crystal	symmetry	system	theory	result
CdMg2O4Zn	Cm, No. 8	biaxially strained by +1% in the (001) plane	PBEsol	lowest zone-centre optic mode frequency (negative when imaginary) 75.05 cm-1; ε_∞ (isotropic average) 4.169; long-wavelength refractive index n_∞ averaged over polarisation directions 2.042
ZnLa3O	Pm-3m	-	PBEsol	lowest zone-centre optic mode frequency (negative when imaginary) 61.25 cm-1
BaInPdZn	R3m, No. 160	cell parameters taken from BaAuZnIn	r2SCAN	lowest zone-centre optic mode frequency (negative when imaginary) 54.68 cm-1
F4HLi5	R-3m, No. 166	biaxially strained by +1% in the (0001) plane	PBEsol	lowest zone-centre optic mode frequency (negative when imaginary) 108.0 cm-1; ε_∞ (isotropic average) 2.374; long-wavelength refractive index n_∞ averaged over polarisation directions 1.541; optical birefringence (extraordinary minus ordinary) -0.051
MgY2ScN	P4/mmm	-	HSE06	lowest zone-centre optic mode frequency (negative when imaginary) 115.2 cm-1
AlAuCuHf	F-43m, No. 216	-	MACE-MPA-0 (machine-learned potential)	lowest zone-centre optic mode frequency (negative when imaginary) 92.12 cm-1
Li2Ti	P6/mmm, No. 191	-	HSE06	lowest zone-centre optic mode frequency (negative when imaginary) 108.8 cm-1
c-titanium disulfide	-	-2.25% equibiaxial strain in (110), other strain components zero	r2SCAN	lowest zone-centre optic mode frequency (negative when imaginary) 39.57 cm-1